* bare Mo(110), C atom (bonded to H and 2 C, and to Mo of the surface; one of 2 alike) of intact adsorbed Pt(MeCp)Me3, coverage 0.89 per nm²: r2SCAN on r2SCAN+rVV10 geometries (remark: partly dissociated, with a bond stretched by over 18%) initial-state C 1s CLS range over like atoms (max − min) 0.05 eV